DFT results

oxygen interstitial defect in amorphous In-Ga-Zn oxide of metal composition In:Ga:Zn = 3:1:2, at a site where it rests at charge 0 as a peroxide ion, with O bonded to Ga at 1.89 Å, In at 2.25 Å, and O bonded to In at 2.29 Å, In at 2.31 Å, Fermi level at the conduction band minimum, against ½O2 | HSE06 (relaxed in HSE06) (remark: a learned potential made the glass; not checked against measurements, and a related check on crystals missed; one site in one model) | formation energy in charge state 0 0.73 eV | formation energy in charge state -2 -0.81 eV
chlorine incorporated in place of oxygen in an amorphous oxide of In, Ga and Zn in the atomic ratio 2:3:1, at an O site originally bonded to Ga at 1.83 Å, In at 2.01 Å, In at 2.33 Å, Fermi level at the conduction band minimum, against ½Cl2 and ½O2 | HSE06 (relaxed in HSE06) (remark: a learned potential made the glass; not checked against measurements; one site in one model) | formation energy in charge state +1 2.43 eV
AlF2 on Al-terminated Al3Ti(110) | rev-vdW-DF2 (remark: this method missed its lab check) | formation energy referenced to solid Al and gas-phase HF and H2 -3.84 eV
atomic H adsorbed on Al-terminated θ-CuAl2(001) precovered with 15.7 Al per nm², 1.46 nm² cell | rev-vdW-DF2 (remark: this method missed its lab check on clean surfaces) | energy of formation from H2(g) -0.08 eV | adsorption energy penalty vs. the clean surface (positive = weaker binding) 0.01 eV